DFT results

At the r²SCAN level, Nb5VMo4 (space group No. 123) shows a plasma frequency of 5.44 eV, a rms Fermi velocity of 5.00 ×10⁵ m/s, a resistivity times mean free path of 9.22 ×10⁻¹⁶ Ω m², a lowest plasma frequency of 4.23 eV, a highest plasma frequency of 5.95 eV and a resistivity times mean free path along best axis of 7.70 ×10⁻¹⁶ Ω m².
According to r²SCAN, Ca3Rh4P4 (space group No. 217) has a plasma frequency of 3.02 eV, a rms Fermi velocity of 3.08 ×10⁵ m/s and a resistivity times mean free path of 18.5 ×10⁻¹⁶ Ω m².